Computed values

Within mBEEF, the (010) surface of InAl3As3Sb in Cm (8.3 Å film) is found to have an electron affinity of 4.14 eV. Within r²SCAN, substitutional bismuth on the germanium site (BiGe) in Pd2Ge in I4/mmm (substituted fraction x = 1/8) is found to have an energy of substitution of 1.41 eV. Substitutional tungsten on the calcium site (WCa) in In2Pd4YCa in P-6m2 (substituted fraction x = 1/4) was studied in r²SCAN+rVV10, where its DOS near EF (about ±0.4 eV) equals 0.517 states/eV per atom. Within MACE-MPA-0 (machine-learned potential), a neutral carbon interstitial defect (C_{i}) in Sc2LaNO2 in P-3m1 (pure-element reservoirs, 54-atom supercell) is found to have a defect formation energy of 3.17 eV.